| compound | symmetry | case | method | remark | effective mass of electrons [m_0] |
|---|---|---|---|---|---|
| scheelite-type CaMoO4 | I41/a | - | HSE06 | - | 2.36 |
| Sn4H8N2S2 | C2/c | - | optB88-vdW | - | 0.71 |
| ordered Hg0.5Mg0.5Se | Cmc2_1 | on the lattice of CdMgSe2 | r2SCAN | - | 0.23 |
| BaLaPSe | R3m | on the lattice of SrLaPSe | r2SCAN | - | 0.35 |
| Ge4SeTe3 | Pm | - | r2SCAN+rVV10 | doubtful: the cells may differ in a second way, such as a distortion that only some of them made, so their differences needn't come from the stated change | 0.15 |
| Pb7S5SeTe | R3m | - | PBEsol | doubtful: the gap is so narrow that the bands may be inverted | 0.12 |
| IrSbP | P2_1/c | - | LDA | doubtful | 0.50 |
| cubic KMnCl3 | - | -3% biaxial strain in the (111) plane, other dimensions held | r2SCAN | doubtful | 5.12 |
| Sr2Ta2O7 | Cmc21 | - | PBEsol | - | 0.68 |
| CsNa2As | Fm-3m | - | PBEsol+D3 | - | 0.08 |
| LiS (lithium sulfide) | P6_3/mmc | +4.5% biaxial strain in the (0001) plane, other dimensions held | vdW-DF3-opt1 | - | 0.61 |
| TaVO5 | Pmc21 | +1.5% biaxial strain in the (001) plane | PBEsol | - | 1.56 |
| YLuAl2O6 (yttrium lutetium aluminum oxide) | P-3m1 | -1% uniaxial strain along [1-100] | revTPSS | - | 0.36 |
| Ba2ScNbO6 | Amm2 | -3% biaxial strain in the (010) plane | WC | doubtful | 0.84 |
| hexagonal Y2O3 | P-3m1 | -1.2% uniaxial strain along [1-100] | HSE06 | - | 0.76 |
| Ag2CdSiS2Se2 | C2 | -1.6% biaxial strain in the (001) plane | mBJ | - | 0.24 |
| Mo3S4Se2 | Cm | -1.5% biaxial strain in the (001) plane | rev-vdW-DF2 | doubtful | 0.61 |
| SrAl2O4 | P21 | -0.5% biaxial strain in the (100) plane | PBEsol | - | 0.41 |
| CsMnBr3 (cesium manganese bromide) | Pm-3m | on the lattice of CsMnCl3 | r2SCAN | - | 0.77 |
| Sr2TaNO3 | Immm | - | PBEsol | doubtful | 0.24 |
| C18H10Cl2O2S2 | P-1 | -1.2% uniaxial strain along [100] | LAK | doubtful | 5.85 |
| BaAgNaSe2 | Cmme | on the lattice of BaAgCuSe2 | LDA | - | 0.15 |
| ordered Mg0.25Zn0.75Se | P3m1 | - | PBEsol | - | 0.11 |
| Cs2CuAuCl2Br4 | I4/mmm | -1% uniaxial strain along [100] | HSE06 | doubtful | 0.55 |